r2SCAN meta-GGA gives a (11-20)-oriented rhombohedral NaSmTe2 surface [R-3m] (4.5 Å film) a largest spin moment on one atom of 5.404 μB.

r²SCAN-L gives chalcopyrite-type silver iron sulfide a largest spin moment on one atom of 3.250 μB.

r2SCAN meta-GGA predicts that hexagonal gadolinium(III) oxide [P-3m1] has a largest spin moment on one atom of 6.750 μB.

HSE06 hybrid DFT gives rhombohedral Ba3FeRuO8 [R3m] a largest spin moment on one atom of 3.471 μB.

HSE06 hybrid DFT gives a (110)-oriented tetragonal K2CuO2 surface [I4/mmm] (10.9 Å film) a largest spin moment on one atom of 0.497 μB.

r2SCAN meta-GGA gives triclinic Rb4CuSi2O7 [P-1] a largest spin moment on one atom of 0.616 μB.

r2SCAN meta-GGA predicts that the (11-20) surface of MnPbTeO6 [P312] (10.2 Å film) (remark: not the ground state) has a largest spin moment on one atom of 2.603 μB.

BEEF-vdW predicts that monoclinic VB2F8 [C2/m] has a largest spin moment on one atom of 2.725 μB.

PBEsol+SOC gives monoclinic Rb2VF2Cl4 [C2/m] a largest spin moment on one atom of 0.936 μB and a largest orbital moment on one atom, in size of 0.037 μB.

AK13 gives U2SiGeO8 [I-4] a largest spin moment on one atom of 2.044 μB.

vdW-DF-cx predicts that stannite-type CCoTS has a largest spin moment on one atom of 2.030 μB.

DFT (PBEsol) gives a Nb-for-Y substitution (Nb_Y) in perovskite yttrium scandate (25% Nb) (remark: doubtful: two programs disagree under PBEsol) a largest spin moment on one atom of 0.973 μB.

mBEEF predicts that LiLa2FeO6 [R-3] (remark: not the ground state) has a largest spin moment on one atom of 2.445 μB.

r2SCAN meta-GGA predicts that neutral Sr on the Te site (Sr_Te) in monoclinic SrTeO4 (strontium tellurate) [C2/c] (24-atom cell) (remark: doubtful: two programs disagree under PBEsol) has a largest spin moment on one atom of 0.990 μB.

MS1 gives a neutral In monovacancy (V_In) (site 2 of 2) in rhombohedral In2Al5P4As3 [R3m] (42-atom cell) a largest spin moment on one atom of 0.327 μB.

optB88-vdW+U gives orthorhombic CuSiO3 (copper metasilicate) [Pmma] (remark: not the ground state) a largest spin moment on one atom of 0.705 μB.